Calculated properties

Q: What does optB88-vdW give for Bi₂GaAu₃ [No. 139]?
A: The density of states within about 0.2 eV of the Fermi level is 0.415 states/eV per atom.

Q: What does PBEsol give for Hg₄SSe₃ [No. 8] (remark: without LO-TO splitting)?
A: The top optical phonon is 239 cm-1.